Simulation summary

crystal & symmetry & theory & result \\
\hline
TaTiC & #156 & DFT (r2SCAN) & free-carrier plasma energy without interband screening 3.87 eV; solar absorptance of an opaque sample 50 %; T$_{lum}$ (film thickness 10 nm) 24 %; average interband ε₂ between 800 and 2500 nm 23 \\
AgPtSc$_2$ & #123 & DFT (r2SCAN) & free-carrier plasma energy without interband screening 5.69 eV; minimum unscreened plasma energy over polarizations 5.50 eV; lowest volume plasmon energy E$_p$ 11.94 eV; localized surface plasmon resonance quality factor −ε$_1$/ε$_2$ at 633 nm 0.77; solar absorptance of an opaque sample 40 %; T$_{lum}$ (film thickness 10 nm) 57 % \\
Zr$_2$ScYN$_4$ & #74 & DFT (r2SCAN) & free-carrier plasma energy without interband screening 5.82 eV; minimum unscreened plasma energy over polarizations 5.57 eV; lowest volume plasmon energy E$_p$ 2.37 eV; width of the transparent window on the high-energy side of the plasmon 0.43 eV; localized surface plasmon resonance quality factor −ε$_1$/ε$_2$ at 633 nm 4.2; solar absorptance of an opaque sample 31 % \\
TbAu₂Si₂ & I4/mmm & DFT (r2SCAN) & free-carrier plasma energy without interband screening 5.08 eV; lowest volume plasmon energy E$_p$ 15.40 eV; interband absorption onset energy 0.30 eV; solar absorptance of an opaque sample 45 %; T$_{lum}$ (film thickness 10 nm) 25 %; spectral width of the indefinite-permittivity range 0.00 eV \\
In$_3$La & #139 & DFT (r2SCAN) & free-carrier plasma energy without interband screening 4.26 eV; minimum unscreened plasma energy over polarizations 4.15 eV; lowest volume plasmon energy E$_p$ 11.74 eV; localized surface plasmon resonance quality factor −ε$_1$/ε$_2$ at 633 nm 0.69; solar absorptance of an opaque sample 30 %; T$_{lum}$ (film thickness 10 nm) 20 % \\
NiPdCuZn & F-43m & DFT (r2SCAN) & free-carrier plasma energy without interband screening 5.40 eV; lowest volume plasmon energy E$_p$ 12.44 eV; localized surface plasmon resonance quality factor −ε$_1$/ε$_2$ at 633 nm 0.40; solar absorptance of an opaque sample 36 %; T$_{lum}$ (film thickness 10 nm) 24 %; average interband ε₂ between 800 and 2500 nm 33 \\
Ni$_2$MgH$_3$ & #64 & DFT (r2SCAN) & free-carrier plasma energy without interband screening 4.03 eV; minimum unscreened plasma energy over polarizations 3.37 eV; lowest volume plasmon energy E$_p$ 18.88 eV; solar absorptance of an opaque sample 60 %; T$_{lum}$ (film thickness 10 nm) 54 %; spectral width of the indefinite-permittivity range 0.00 eV \\
ScCu$_4$Se$_4$ & #121 & DFT (r2SCAN) & free-carrier plasma energy without interband screening 2.39 eV; lowest volume plasmon energy E$_p$ 15.34 eV; solar absorptance of an opaque sample 73 %; T$_{lum}$ (film thickness 10 nm) 78 %; spectral width of the indefinite-permittivity range 0.00 eV; average interband ε₂ between 800 and 2500 nm 2.8 \\
AlCrV$_6$ & #200 & DFT (r2SCAN) & free-carrier plasma energy without interband screening 2.71 eV; lowest volume plasmon energy E$_p$ 20.24 eV; localized surface plasmon resonance quality factor −ε$_1$/ε$_2$ at 633 nm 0.22; solar absorptance of an opaque sample 35 %; T$_{lum}$ (film thickness 10 nm) 16 %; average interband ε₂ between 800 and 2500 nm 65 \\
Mg3RhIr2Ga3 & P-62m & DFT (r2SCAN) & free-carrier plasma energy without interband screening 5.57 eV; minimum unscreened plasma energy over polarizations 3.76 eV; lowest volume plasmon energy E$_p$ 17.18 eV; localized surface plasmon resonance quality factor −ε$_1$/ε$_2$ at 633 nm 0.38; solar absorptance of an opaque sample 38 %; T$_{lum}$ (film thickness 10 nm) 31 % \\
Sc2ZrZn & Imm2 & DFT (r2SCAN) & free-carrier plasma energy without interband screening 3.27 eV; minimum unscreened plasma energy over polarizations 2.64 eV; lowest volume plasmon energy E$_p$ 14.05 eV; solar absorptance of an opaque sample 43 %; T$_{lum}$ (film thickness 10 nm) 22 %; spectral width of the indefinite-permittivity range 0.00 eV \\
Mg2InSn & P4/mmm & DFT (r2SCAN) & free-carrier plasma energy without interband screening 8.86 eV; minimum unscreened plasma energy over polarizations 8.14 eV; lowest volume plasmon energy E$_p$ 12.21 eV; localized surface plasmon resonance quality factor −ε$_1$/ε$_2$ at 633 nm 0.67; solar absorptance of an opaque sample 19 %; T$_{lum}$ (film thickness 10 nm) 15 % \\
Sn$_2$Al$_3$NiSc$_3$ & #189 & DFT (r2SCAN) & free-carrier plasma energy without interband screening 3.37 eV; minimum unscreened plasma energy over polarizations 2.72 eV; lowest volume plasmon energy E$_p$ 14.99 eV; solar absorptance of an opaque sample 48 %; T$_{lum}$ (film thickness 10 nm) 26 %; spectral width of the indefinite-permittivity range 0.00 eV \\
ordered SrMg$_{0.5}$Zn$_{1.5}$Pd$_2$ & #115 & DFT (r2SCAN) & free-carrier plasma energy without interband screening 4.20 eV; minimum unscreened plasma energy over polarizations 3.85 eV; lowest volume plasmon energy E$_p$ 6.39 eV; localized surface plasmon resonance quality factor −ε$_1$/ε$_2$ at 633 nm 0.92; solar absorptance of an opaque sample 32 %; T$_{lum}$ (film thickness 10 nm) 37 % \\
Nb10Ge6C & P-31m & DFT (r2SCAN) & free-carrier plasma energy without interband screening 3.32 eV; minimum unscreened plasma energy over polarizations 3.24 eV; lowest volume plasmon energy E$_p$ 20.14 eV; localized surface plasmon resonance quality factor −ε$_1$/ε$_2$ at 633 nm 0.09; solar absorptance of an opaque sample 42 %; T$_{lum}$ (film thickness 10 nm) 23 % \\
ZnCuRh$_6$ & #12 & DFT (r2SCAN) & free-carrier plasma energy without interband screening 4.40 eV; minimum unscreened plasma energy over polarizations 3.35 eV; lowest volume plasmon energy E$_p$ 23.65 eV; localized surface plasmon resonance quality factor −ε$_1$/ε$_2$ at 633 nm 0.61; solar absorptance of an opaque sample 25 %; T$_{lum}$ (film thickness 10 nm) 10 % \\